Q: What does ωB97X-D3(BJ) give for the product complex formed when Mo(N(CH₃)₂)4 is silylated by SiH₂Cl₂ in the gas phase to Mo(N(CH₃)₂)3(SiHCl₂) and HN(CH₃)₂ (singlet spin state)?
A: The Mo–N separation for the bond that undergoes scission in the reaction is 2.40 Å, the Mayer bond order of the reaction's scissile Mo–N bond is 0.34, the H–Si separation for the bond that undergoes scission in the reaction is 2.98 Å, the Mayer bond order of the reaction's scissile H–Si bond is 0.00, the distance between the Mo and Si atoms that become bonded in the reaction is 2.44 Å and the Mayer bond order of the Mo–Si bond formed in the reaction is 1.05.

Task: estimate the ωB97X-D3(BJ) result for MoO(NH₂)₃Cl + NH₃ → MoO(NH₂)₄ + HCl (gas-phase protonolysis).
Answer: Mo–N internuclear separation for the new bond in the first-listed product 1.96 Å, Mo–N Mayer bond order in the first product (new bond) 1.10, Mo Hirshfeld charge (first product) 0.91 e, length of the newly formed H–Cl bond in the second product 1.28 Å and second-product Mayer bond order for the newly created H–Cl bond 0.99